orthorhombic NbCuNi₆ [Cmmm] / DFT (LDA) / DOS within ~0.2 eV of EF 1.055 states/eV per atom
NiZnAl4 [I41/amd] / HISS / theoretical energy band gap 0.00 eV
HfNb3AuIn [P1] / DFT (r2SCAN) (remark: without LO-TO splitting) / highest optical phonon frequency at Γ 220 cm-1
RbPtO6Cl [P312] / DFT (r2SCAN) / cell volume per atom 14.6 Å3/atom
VPbO2 [R-3m], +3% uniaxial strain along [1-100] / hybrid DFT (HSE06) (remark: doubtful) / strain energy per atom -8.086 meV/atom
cubic ScAgCuIn [F4̄3m] / AM05 (remark: without LO-TO splitting) / highest optical phonon frequency at Γ 225 cm-1
TaNbN [P31m] / DFT (PBEsol) / incompressibility 290 GPa
hexagonal MnCoGe, +0.8% (101̄0) biaxial strain / DFT (PBEsol) / magnetic moment 0.94 μ_B/atom; vs experiment: unstrained MnCoGe (Ni2In type, P63/mmc): saturation moment per atom 0.92 μB
tetragonal LiAgZnSiSe₄ [I4̄] / PET-MAD-S 1.6+D3(BJ) (machine-learned potential) / VRH shear modulus G 19.76 GPa / Hill-averaged Young's modulus 52.40 GPa / elastic stiffness constant C11 67.76 GPa / elastic stiffness constant C12 46.10 GPa / elastic stiffness constant C13 38.03 GPa / elastic stiffness constant C33 71.43 GPa
monoclinic CaY₂F₈ [C2/m] / DFT (r2SCAN) / me* 0.65 m0
CuRh3 [I4/mmm], on the lattice of IrRh3 / DFT (LDA) / DOS within ~0.2 eV of EF 1.211 states/eV per atom / avg. Fermi velocity vF 3.072 10⁵ m/s
tetragonal Hf₃TiPd₂ [P4mm] / hybrid DFT (HSE06) (remark: doubtful: it includes the strain energy of another functional's geometry) / enthalpy of formation -0.55 eV atom⁻¹